First-principles data

crystal  space group  system  method  remark  maximum zone-center phonon frequency (no LO-TO splitting) [cm⁻¹]
Mg3NF3  Pm-3m  -  PET-OMAD-S (machine-learned potential)  without LO-TO splitting  591
Ta2Nb2AsN3  Pmm2  (001) plane strained biaxially by +0.8%  MACE-MPA-0 (machine-learned potential)  doubtful: it relaxed to a cell whose proportions differ from the given one's by over 8%; without LO-TO splitting  446
Mg2Hg4Se5S  Cm  +1.5% biaxial strain in the (100) plane, other dimensions held  PBEsol  without LO-TO splitting  315
Al4NAs2Sb  I-4  keeping the Ga4NAs2Sb lattice  BEEF-vdW  without LO-TO splitting  498
VPt2Al  Fm-3m  -  PET-OMat-S (machine-learned potential)  without LO-TO splitting  255
ordered Cd0.625Hg0.125Zn0.25Se  P3m1  -  PET-OMAD-S (machine-learned potential)  without LO-TO splitting  219
InGa5As6  P31m  -1.5% uniaxial strain along [11-20]  HSE06  without LO-TO splitting  276
Ta2Co3Cu  R-3m  +6.75% shear, axes [0001] and [1-100]  CHGNet 0.3.0 (machine-learned potential)  without LO-TO splitting  304
ordered W0.25Mo0.75Te2  Imm2  (010) plane strained biaxially by +1.5%  rVV10  without LO-TO splitting  268
Au2SbSn  Pm  -  PBEsol  without LO-TO splitting  138
AsSeCl  P3m1  (0001) plane strained biaxially by +3%  rVV10  without LO-TO splitting  242
Rb2PbCd2S4  C2/m  -  HISS  without LO-TO splitting  303
KHSe  Ama2  -  PBEsol  without LO-TO splitting  2301
ScIn2AlN4  R-3m  at 2 GPa  r2SCAN  without LO-TO splitting  669
IrCu  P4/nmm  -  r2SCAN  without LO-TO splitting  238
HfAg5  P4/mmm  (001) plane strained biaxially by -1%  PBEsol  without LO-TO splitting  174